Simulation summary

Within r²SCAN, CrNiRh (#44) is found to have an average Bader charge of Cr of 0.84 e, an average Bader charge of Ni of -0.20 e and an average Bader charge of Rh of -0.65 e.